When orthorhombic Mn₂B₂Si in Cmmm, No. 65 ((001) biaxial strain, ε = -0.8%) is calculated with r2SCAN, the longest Si–neighbour distance in the first coordination sphere is 2.172 angstrom and the strain along the (001) plane normal is 0.501 %.